At the r2SCAN level, a Zn atom (bonded to 4 O; 3.73 Å from the defect) at interstitial H (charge -1; as a hydroxyl; nearest metals Zn at 2.5 Å, Zn at 2.6 Å, Zn at 2.7 Å, In at 2.8 Å and Zn at 3.0 Å) in amorphous In-Zn mixed oxide with a molar In-to-Zn ratio of 1:1 (remark: not checked against measurements; a learned potential made the glass; it may ionize in a larger cell; metals trap two of the electrons, and in HSE06 such forms are almost never as stable as charge +1; includes a lasting rearrangement of the glass; without the cell's charged background, about 0.2 eV higher per unit of positive charge; with the core hole its sign may differ) shows an initial-state contribution to the Zn 1s binding energy shift from the average over Zn atoms in the defect-free film of 0.08 eV and a ΔEB(Zn 1s, initial state) with respect to the same site in the defect-free cell of 0.02 eV. According to r2SCAN, a Zn atom (bonded to 4 O; 3.20 Å from the defect) at an O vacancy (charge 0; the missing O was bonded to 2 Ga and 1 Zn; nearest metals Zn at 1.6 Å, Ga at 1.8 Å, Ga at 1.8 Å, Zn at 3.2 Å and In at 3.4 Å) in InGaZnO4 (amorphous, quench rate = 270 K/ps) (remark: not checked against measurements; a learned potential made the glass; with the core hole its sign may differ) has an initial-state contribution to the Zn 1s binding energy shift from the average over Zn atoms in the defect-free film of -0.26 eV and a ΔEB(Zn 1s, initial state) with respect to the same site in the defect-free cell of 0.22 eV. At the r2SCAN level, a Zn atom (neighbours O at 1.94, 1.95, 1.97 and 2.00 Å; nearest metal Zn at 2.85 Å; 3.74 Å from the defect) at interstitial H (charge +1; as a hydroxyl; nearest metals Zn at 2.5 Å, Zn at 2.6 Å, In at 2.7 Å, In at 3.0 Å and Zn at 3.3 Å) in amorphous indium gallium zinc oxide with an atomic ratio of In:Ga:Zn = 5:1:6 (remark: not checked against measurements; a learned potential made the glass; without the cell's charged background, about 0.2 eV higher per unit of positive charge; with the core hole its sign may differ) shows an initial-state contribution to the Zn 1s binding energy shift from the average over Zn atoms in the defect-free film of -0.45 eV and a ΔEB(Zn 1s, initial state) with respect to the same site in the defect-free cell of -0.59 eV. According to r2SCAN, a Zn atom (bonded to 4 O; 3.43 Å from the defect) at an O vacancy holding two H (charge +2; as one H on metal and a hydroxyl; the missing O was bonded to 1 Ga and 2 Zn; nearest metals Ga at 1.8 Å, Zn at 1.9 Å, Zn at 2.9 Å, Ga at 3.3 Å and Zn at 3.4 Å) in amorphous indium gallium zinc oxide with an atomic ratio of In:Ga:Zn = 1:1:4 (remark: not checked against measurements; a learned potential made the glass; without the cell's charged background, about 0.2 eV higher per unit of positive charge; with the core hole its sign may differ) has an initial-state contribution to the Zn 1s binding energy shift from the average over Zn atoms in the defect-free film of 0.51 eV and a ΔEB(Zn 1s, initial state) with respect to the same site in the defect-free cell of -0.01 eV.